DFT results

1. InGaAlAs3 [P3m1]: rSCAN cell volume per atom 24.6 Å3/atom
2. zinc-blende AlP [F-43m]: GW (G₀W₀@PBEsol) theoretical lowest direct band-gap energy E_dir 4.147 eV [experimental value: smallest direct gap = 3.62 eV]
3. TiGeSi2O8 [P3m1], at p = 15 GPa: PBEsol theoretical band-gap energy 4.76 eV
4. Mg3H4O5 [P-3m1]: rev-vdW-DF2 mh* (harmonic average over directions) 1.246 m₀
5. lead monosulfide, nanosheet: HSE06@PBE theoretical lowest direct band-gap energy E_dir 2.182 eV
6. Ga2SeTe2 [R3m]: rev-vdW-DF2 cell volume per atom 25.4 Å3/atom
7. HfSn3O8 [Cmmm], at p = 3 GPa: r²SCAN cell volume per atom 10.7 Å3/atom
8. Ir4CoCu4Al7 [Cmm2]: PBE electronic DOS in a window of about ±0.4 eV centered on the Fermi energy 0.405 states/eV per atom, DOS spin polarization near EF -39.04 %, highest spin moment of any atom 1.687 μ_B
9. TiSSe, sheet, -1.5% uniaxial strain in its plane, at right angles to a shortest lattice vector: RPBE electron work function 5.30 eV
10. Si3Ge5 [P-43m]: rSCAN (remark: without LO-TO splitting) top zone-centre optical mode 411 1/cm
11. CeHf3Si4 [Pm], uniaxial strain ε = +0.5% along [100]: r²SCAN (remark: doubtful) electronic DOS in a window of about ±0.2 eV centered on the Fermi energy 0.573 states/eV per atom
12. In6GaAlAs8 [Pm]: PET-OMAD-S (machine-learned potential) cell volume per atom 26.9 Å3/atom